formula & space group & system & theory & EA [eV] \\
\hline
thenardite (Na$_{2}$O$_{4}$S) & - & (0 0 1) surface plane, terminated by 2 O over Na$_{2}$S, from the bulk band edges & DFT-HSE06 & 1.18 \\
MnSO3·3H2O & P21/c & (001) surface, ending in half a plane of H over half a plane of H and O, from the bulk band edges & DFT-HSE06 & 0.04 \\
arsenopyrite-type RuSSb & - & (0 0 1) surface plane, terminated by Sb over S, from the bulk band edges & DFT-r2SCAN & 3.88 \\
sulvanite Cu$_{3}$NbSe$_{4}$ & - & (1 0 0) surface plane, terminated by half a plane of Cu over 2 Se, from the bulk band edges & DFT-HSE06 & 2.92 \\
orthorhombic F$_{6}$SrZr & Cmme & (1 1 1) surface plane, terminated by F over F and ZrF, from the bulk band edges & DFT-r2SCAN & 2.26 \\
monoclinic Ag$_{2}$GaInSe$_{2}$Te$_{2}$ & C2 & (1 1 $\bar{1}$) surface plane, terminated by Ag over Se, from the bulk band edges & r²SCAN+rVV10 & 4.70 \\
orthorhombic BaClNO$_{3}$ & Pnma & (1 0 1) surface plane, terminated by 3 O over Ba, from the bulk band edges & DFT-r2SCAN & 3.17 \\
Ga2GeTe & I-42d & (101) surface, ending in half a plane of Ga over Te, from the bulk band edges & DFT-HSE06 & 3.70 \\
tetragonal AsGa$_{2}$Sb & I$\bar{4}$2d & (0 0 1) surface plane, terminated by half a plane of Ga over SbAs, from the bulk band edges & r²SCAN+rVV10 & 3.90 \\
cubic CdMg$_{3}$Te$_{4}$ & P$\bar{4}$3m & (2 1 0) surface plane, terminated by Cd (out of MgCd) over half a plane of Te, half a plane of Mg and 2 Te, from the bulk band edges & r²SCAN+rVV10 & 3.36 \\
orthorhombic Ca$_{2}$HfS$_{4}$ & Cmmm & (0 1 0) surface plane, terminated by S over 2 Ca, from the bulk band edges & DFT-HSE06 & 3.11 \\
tetragonal AsLa$_{2}$O$_{2}$SbZn$_{2}$ & P4mm & (1 0 2) surface plane, terminated by O over Zn and Sb, from the bulk band edges & DFT-HSE06 & 2.87 \\
monoclinic PRuS & P2$_{1}$/c & (0 1 0) surface plane, terminated by PS over 2 Ru, from the bulk band edges & DFT-HSE06 & 4.48 \\
Bi3O5 & P-1 & (010) surface, ending in Bi over Bi, O and 2 O, from the bulk band edges & DFT-HSE06 & 2.61 \\
beta-AlGaO$_{3}$ & - & (0 0 1) surface plane, terminated by O over Al, from the bulk band edges & DFT-HSE06 & 4.15 \\
monoclinic BaO$_{10}$Sc$_{2}$Si$_{3}$ & P2$_{1}$/m & (1 3 0) surface plane, terminated by O over O and O, from the bulk band edges & DFT-HSE06 & 1.55 \\
thiospinel CoRh$_{2}$S$_{4}$ & - & (3 1 1) surface plane, terminated by Rh over 3 S, from the bulk band edges & DFT-r2SCAN & 4.87 \\
Sr3Fe2O5 & Immm & (001) surface, ending in O over Sr, from the bulk band edges & r²SCAN+U & 1.46 \\
orthorhombic AuBaLaTe$_{3}$ & Cmcm & (0 0 1) surface plane, terminated by half a plane of BaAuTe over Te, from the bulk band edges & DFT-HSE06 & 3.52 \\
tetragonal AgInTe$_{2}$ & I$\bar{4}$2d & (0 0 1) surface plane, terminated by half a plane of Te over AgIn, from the bulk band edges & DFT-HSE06 & 3.85 \\
Ba3CaSb2O9 & C2/c & (100) surface, ending in half a plane of O over half a plane of O and O, from the bulk band edges & DFT-HSE06 & 1.74 \\
monoclinic Bi$_{3}$PS$_{3}$ & P2$_{1}$/m & (1 0 0) surface plane, terminated by S over Bi, from the bulk band edges & DFT-HSE06 & 4.53 \\
Cs3In2Br9 & P63/mmc & (10-10) surface, ending in half a plane of Cs over Br, from the bulk band edges & DFT-HSE06 & 3.40 \\
trigonal CdTe$_{2}$Zn & P3m1 & (10$\bar{1}$0) surface plane, terminated by CdTe over ZnTe, from the bulk band edges & DFT-HSE06 & 3.83 \\